First-principles data

Ti2Fe2RhPtAl2 (P-4m2), Ru substituting for Rh, 1 in 4
functional: PBEsol+DMFT
largest screened d-shell local moment in the paramagnetic phase: 0.524 μB
largest instantaneous d-shell magnetic moment: 1.727 μB

tetragonal Ba$_{5}$AuAg$_{4}$ (No. 123), (110) face, film thickness 11.3 Å
functional: PBEsol
work function Φ: 2.36 eV

chalcopyrite AgGaTe$_{2}$, Hg replacing Ga (HgGa), on 1 of 8 sublattice sites
functional: HSE06
substitution energy E$_{sub}$: 1.35 eV

orthorhombic CaAuAl$_{2}$ (No. 63)
functional: HSE06
D(E) averaged from about 0.2 eV below to about 0.2 eV above E$_{F}$: 0.250 states/eV per atom

hexagonal YGaO3 (P63cm), Al substituting for Ga, 1 in 6
functional: r²SCAN
calculated max. energy gap near E$_{F}$: 3.761 eV
calculated HOMO-LUMO energy gap ΔE$_{HL}$: 3.761 eV

C15 LuRh2 (Fd-3m), neutral N interstitial, 24-atom cell, Lu-rich
functional: SevenNet-0 (machine-learned potential)
defect formation enthalpy ΔH$_{f}$: 0.45 eV

A15 Ta$_{3}$Sn
functional: r2SCAN+SOC
D(E) averaged from about 0.4 eV below to about 0.4 eV above E$_{F}$: 0.949 states/eV per atom

Pt4SSe5Te2 (P3m1), P substituting for Se (site 1 of 5), 1 in 15
functional: rVV10
D(E) averaged from about 0.4 eV below to about 0.4 eV above E$_{F}$: 0.326 states/eV per atom